{"compound": "Ta2MoVC4", "space_group": "C2/m, #12", "method": "GGA-PBE", "density of states within about 0.2 eV of the Fermi level [states/eV per atom]": 0.372}